Within DD-RSH-CAM, interstitial Ag in monoclinic HfO2 in P21/c (remark: this charge state isn't settled) is found to have a dNN(Ag–O) at q = -2 of 2.20 Å and a dNN(Ag–O) at q = -3 of 2.22 Å.